{"formula": "rocksalt MgO with 2 Mg replaced by Be in a supercell of 16 formula units", "case": "single SQS, relaxed to zero stress", "xc": "r2SCAN+rVV10", "remark": "not checked against measurements", "energy relative to 0.875 rock-salt MgO + 0.125 wurtzite BeO [meV per formula unit]": 184.1}